First-principles data

formula, symmetry, functional, remark, formation enthalpy [eV per atom]
MnHfN₂, No. 156, RPA@r2SCAN, -, -0.88
Y₃LuCo₄C₄, No. 121, BEEF-vdW, -, -0.35
NbIrZn, No. 63, r²SCAN, -, -0.48
CaMg₂Se₃, No. 71, LDA, doubtful: it includes the strain energy of another functional's geometry, -1.53